Crystal	Symmetry	Case	Method	Remark	Result
layered hexagonal (held flat) ZnO with Ca on 8.33% of the cation sites	-	clamped to the wurtzite phase's (0001) plane at 0% biaxial strain, one quasi-random Zn44Ca4O48 cell	LDA	not checked against measurements	relative energy (wurtzite film = 0) 234.8 meV per formula unit
F-terminated amorphous SiO2 (4.1 F nm⁻²)	-	N atom (bonded to 2 C and Hf, and to Si of the surface) of intact adsorbed Hf(NEt2)4, surface concentration Γ = 0.69 nm⁻²	PBEsol ΔSCF on r2SCAN+rVV10 geometries	not checked against measurements; one small patch, and a learned potential made the glass; the surface is metastable, as it has a lower form	N 1s CLS referenced to N bonded to 2 C and Hf in free Hf(NEt2)4 molecule 2.11 eV
rock-salt magnesium monoxide	-	substitutional copper impurity at the magnesium site, charge 0, spin 1/2, about D4h symmetry, nucleus: Cu with 6 O at 2.03 to 2.16 Å, part of the defect and with the most spin	PBEsol on HSE06 geometries	transition-metal guests' couplings missed their lab check; much of the isotropic part may be the PAW potential's error; the orbital term is left out, and may be large	A_iso(⁶³Cu) -174 MHz
indium substituting for hafnium near the interface of amorphous HfO2 on amorphous InGaZn4O7	-	d = 1.1 Å from interface 2 (a-HfO2 side), 6-coordinated by O, E_F = E_V of a-InGaZn4O7, reservoirs tetragonal In and hcp Hf	HISS	one site in one model; a hybrid's energy for a metal is a doubtful reference; not checked against measurements	E_f (q = +1) 5.91 eV; E_f (q = 0) 8.05 eV
Pb2ZrTiO6	R3m	interstitial Fe	HSE	a lower state may be missing; a further charge may be stable; this method missed its lab check	lower limit of the stable charge states 0.00 e
addition MoOCl3(g) + HI(g) → Mo(OH)Cl3I(g)	-	-	transition-state theory with Eckart tunneling on ωB97M-V//ωB97X-D3(BJ)	not checked against measurements; may be far slower at low pressure	high-pressure-limit log₁₀(reaction efficiency per collision) at 100 °C -12.6; high-pressure-limit log₁₀(reaction efficiency per collision) at 200 °C -11.0; high-pressure-limit log₁₀(reaction efficiency per collision) at 300 °C -9.9; high-pressure-limit log₁₀(reaction efficiency per collision) at 400 °C -9.1
P21/c ZrO2 with 3.12% of the cations replaced by Ca and 3.12% by W	-	zero pressure, one Zr30CaWO64 SQS	r2SCAN+rVV10	not checked against measurements	ΔE vs. Pca2_1 -29.4 meV per formula unit
In-Ga-Zn oxide (amorphous, 1:1:4 metal atomic ratio)	-	Zn atom (bonded to 4 O; 3.39 Å from the defect) at an O vacancy (charge +2; the missing O was bonded to 1 Ga and 2 Zn; nearest metals Zn at 2.1 Å, Zn at 2.3 Å, Ga at 2.9 Å, Zn at 3.1 Å and Zn at 3.2 Å)	HSE06 on r2SCAN geometries	such values missed their lab check; a learned potential made the glass	⁶⁷Zn C_Q 21.0 MHz
(Li, Y)-codoped w-ZnO with Li on 8.33% and Y on 8.33% of cation sites	-	zero pressure, one Zn40Li4Y4O48 SQS	LDA	the same calculation in HSE06 missed its lab check	calculated band-gap energy (counting any defect levels) 1.07 eV
InN (P63mc) with C on 1.39% of the In sites (4.5×10²⁰ cm⁻³)	-	periodic array of neutral dopants, at the undoped r2SCAN lattice, site symmetry m, no spin-orbit coupling	LAK on r2SCAN geometries	not checked against measurements	ΔE of the lowest split CBM level (doped minus undoped) -0.077 eV; spectral weight of the lowest sublevel of the split CBM 73 %; dopant-induced shift of the second-lowest CBM sublevel 0.032 eV; Bloch spectral weight of the next-to-lowest level of the split CB edge 23 %
clean GaP(110) surface	-	etch step CHF3(g) → CHF2 (on 1 P) + F (on 1 Ga) (CHF3 breaking its C-F bond), A = 1.25 nm² per surface cell	ωB97M-V//r2SCAN+rVV10	not checked against measurements	adsorption energy before reaction (negative if bound) -0.34 eV; reaction energy with the separated reactants as the zero of energy -0.96 eV
baddeleyite-type hafnium(IV) oxide	-	substitutional niobium impurity at the hafnium site adjacent to a substitutional lutetium impurity at the hafnium site, charge -1, spin 1/2, about C1 symmetry, nucleus: O with 3 Hf at 2.11 to 2.27 Å and 1 Nb at 2.21 Å, 2.21 Å from the atom with the most spin	HSE	-	isotropic part of the ¹⁷O hyperfine tensor 0.60 MHz; anisotropic ¹⁷O hyperfine coupling constant b (A∥ = a + 2b) -3.27 MHz; nuclear quadrupole coupling constant of ¹⁷O 1.11 MHz; EFG asymmetry parameter η 0.89; net unpaired spin inside the atomic Voronoi polyhedron 0.029 electrons; p-orbital spin population in the atom's PAW sphere 0.006 electrons